{"formula": "1T-platinum disulphide", "sg": "P-3m1", "case": "at the lattice parameters of PtSe2", "xc": "MS2", "theoretical minimum direct energy gap [eV]": 0.812}